Simulation summary

Compound  Case  Method  Remark  Vertical level above valence band of GaAs (charge 0 to -1) [eV]  Relaxation energy after the vertical transition (charge 0 to -1) [eV]  Mass-weighted displacement ΔQ between the charge states (0/-1) [amu^½ Å]
interstitial H near the interface of HfO2 on Ga-terminated GaAs(001)  2.5 Å into the GaAs from interface 2, the lower cation-terminated (001) face of GaAs against HfO2, bonded to 1 As at charge +1, bonded to 1 Ga at charge -1  HSE06  one site in one model; a metastable level; its depth differs with its charge; this method missed its lab check; includes rebonding  1.78  1.08  10.1